{"formula": "Fe2Ni", "sg": "Cmme", "case": "(110) surface, 5.8 Å film", "xc": "DFT (LDA)", "remark": "doubtful: the cell's symmetry or starting geometry may have kept it from a lower structure", "E_vac − EF [eV]": 4.72}
{"formula": "Co2GeSi(001) surface", "sg": "P21, no. 4", "case": "9.1 Å film", "xc": "DFT-PBEsol", "E_vac − EF [eV]": 4.57}
{"formula": "Cu3Sn(0001) surface", "sg": "P63/mmc, no. 194", "case": "8.4 Å film", "xc": "revPBE+D3(BJ)", "E_vac − EF [eV]": 4.49}
{"formula": "ε-FeSi(001) surface", "case": "11.1 Å film", "xc": "DFT-PBEsol", "remark": "doubtful", "E_vac − EF [eV]": 4.66}
{"formula": "W4Mo(0001) surface", "sg": "R-3m, no. 166", "case": "13.6 Å film", "xc": "AM05", "E_vac − EF [eV]": 3.79}
{"formula": "Mo3CrN4", "sg": "P-3m1", "case": "(10-10) surface, 7.3 Å film", "xc": "DFT-r2SCAN", "remark": "doubtful", "E_vac − EF [eV]": 4.72}
{"formula": "Ag2CuSn(100) surface", "sg": "Pmn21, no. 31", "case": "4.7 Å film", "xc": "DFT-r2SCAN", "E_vac − EF [eV]": 4.46}
{"formula": "Te-I(10-11) surface", "case": "5.3 Å film", "xc": "DFT-PBE", "E_vac − EF [eV]": 5.04, "expt.": "Te (P3121): work function = 4.65 eV (photoelectric)"}
{"formula": "antifluorite Rh2P(111) surface", "case": "9.5 Å film", "xc": "DFT-PBEsol", "E_vac − EF [eV]": 4.62}
{"formula": "MnCo2Si", "case": "(110)-oriented slab, about 8 Å thick, with Rh for the outermost Co", "xc": "DFT-r2SCAN", "E_vac − EF [eV]": 4.56}
{"formula": "In", "sg": "P63/mmc", "case": "(0001) surface, 19.4 Å film", "xc": "DFT-PBE", "E_vac − EF [eV]": 3.83, "expt.": "In (phase not stated): work function = 4.12 eV (polycrystal or average over low-index faces)"}
{"formula": "LiAg(001) surface", "sg": "I41/amd, no. 141", "case": "4.5 Å film", "xc": "DFT-PBE", "E_vac − EF [eV]": 3.32}